Simulation summary

When KAuSe (space group Pnma) is calculated with PET-MAD-S 1.6 (machine-learned potential), the shear modulus (Hill average) is 4.99 GPa, the Young's modulus (Hill average) is 13.04 GPa, the highest zone-centre vibration of the computed cell is 230.1 cm⁻¹, the Poisson's ratio (Hill average) is 0.306, the longitudinal speed of sound in a polycrystal is 1.838 km/s and the transverse speed of sound in a polycrystal is 0.973 km/s.

We ran SevenNet-l3i5 (machine-learned potential) on Ti$_4$MoCu$_3$ (space group P4/mmm) and found that its bulk modulus is 127 GPa.

When CuGa$_4$AlTe$_8$ (space group P-42m) is calculated with r²SCAN (remark: doubtful), the electron effective mass is 0.23 electron masses.

We ran r²SCAN+D3(BJ) on W2Mo2S7Se (space group P3m1) (+1.5% biaxial strain in the (0001) plane) and found that its volume is 18.7 Å³ per atom.

We ran r²SCAN on HfNb2Au9 (space group P-3m1) (on the lattice of Nb2VAu9) (remark: doubtful: a missing or small moment may come from starting with too little spin, or none) and found that its lowest optical phonon at the zone centre (negative if imaginary) is -25.71 cm⁻¹.

When Au6Sb3Te2Se (space group Cm) is calculated with r²SCAN, the volume is 23.4 Å³ per atom.

We ran r²SCAN on Mn$_2$FeAl (space group P4/mmm) (remark: doubtful: it relaxed to a cell whose proportions differ from the given one's by over 8%) and found that its formation energy is -0.15 eV per atom.

We ran LDA on Rb$_2$H$_2$Se (space group C2/c) and found that its bulk modulus is 20 GPa.

When hcp Cu is calculated with HSE06, the density of states within about 0.2 eV of the Fermi level is 0.245 states/eV per atom and the mean Fermi velocity is 13.39 10⁵ m/s.

When BaCaMg (space group I4mm) is calculated with LDA, the formation energy is -0.04 eV per atom.

We ran PET-MAD-S 1.6 (machine-learned potential) on ZrScPd$_4$Zn$_6$ (space group I4mm) and found that its formation energy is -0.48 eV per atom.

When LaIr$_2$B$_2$N (space group I4/mmm) is calculated with HSE06, the volume is 12.6 Å³ per atom.

In experiments on unstrained BaZrO3 (cubic perovskite, Pm-3m), the band gap is 5.3 eV. We ran B3PW91 on cubic BaZrO3 (space group Pm-3m) (+2% uniaxial strain along [001]) and found that its theoretical band gap is 4.80 eV.

We ran PBEsol+DMFT on ZnCo$_3$Al$_2$ (space group P4/mmm) and found that its theoretical band gap is 0.00 eV.

When LaIrZn (space group P-6m2) is calculated with r²SCAN+SOC, the formation energy is -0.59 eV per atom.

We ran r²SCAN+D3(BJ) on Ac$_2$NTeI (space group C2/m) and found that its formation energy is -1.84 eV per atom.